First-principles data

Compound  Symmetry  Method  Orbital magnetic moment μL of the most magnetic species [Bohr magnetons]  Poisson's ratio (Voigt–Reuss–Hill average)  Speed of sound (longitudinal, polycrystalline) [km/s]  S-wave velocity of the polycrystalline material [km/s]  θD from elastic constants [K]
Fe4CoPd2Ni  I4/mmm  LDA  0.063  0.305  5.841  3.092  454.8
CaCoNiGe2  I-4m2, no. 119  GGA-PBEsol  0.042  0.279  5.176  2.865  378.0